DFT results

DFT-r2SCAN gives an YZr electrode on a-SiO2 (remark: a learned potential made the glass; the effective work function missed its lab check) an ideal work of separation with unrelaxed surfaces of 2.294 J/m^2.